Computed values

A C atom (in C2H5; bonded to 3 H and C) of reacted C2H4 (turned into C2H5 (with H from the slab, on Si)) on silicon (100) surface in the 2×1 reconstruction with one hydrogen atom bonded to each dimer atom (adsorbed at a surface density of 0.85 × 10¹⁴ per cm²) was studied in PBEsol ΔSCF on r2SCAN+rVV10 geometries (remark: other products may be lower), where its C 1s core-level binding energy (CLBE, from the surface's pre-adsorption vacuum level, aligned to one measured peak) equals 289.31 eV.

Substitutional Ge on the Si site adjacent to substitutional C on the Si site in quartz (silica) (P3₂21) (charge +1, spin 1/2, about C1 symmetry, nucleus: Si with 4 O at 1.61 to 1.62 Å, 4.17 Å from the atom with the most spin) was studied in HSE06 hybrid DFT (remark: the isotropic part lacks core polarization), where its smallest-magnitude principal value of the ²⁹Si hyperfine tensor equals 0.73 MHz, its intermediate-magnitude principal value of the ²⁹Si hyperfine tensor equals 1.24 MHz and its ²⁹Si HF tensor principal value Aii (largest in magnitude) equals 1.27 MHz.

Within RPBE//rev-vdW-DF2, AlH(N(CH3)2)2 adsorbed on Al-terminated γ-TiAl(110) (remark: the same calculation in rev-vdW-DF2 missed its lab check) is found to have a ΔE_ads (negative for stable adsorption) of -1.63 eV and a formation energy taking Al(s), CH₄(g), NH₃(g) and H₂(g) as the reference states of 2.93 eV.

Within RPBE on r2SCAN geometries, Pt impurity in TaC (tantalum carbide) (Fm-3m) (Δμi ≤ 0 and vacancy E_f ≥ 0 as the only bounds on the rich limits, no limits from other compounds) (remark: not checked against measurements) is found to have an equilibrium Ea for interstitial diffusion from the ground-state site, Ta-rich of 7.55 eV and an equilibrium Ea for interstitial diffusion from the ground-state site, C-rich of 7.25 eV.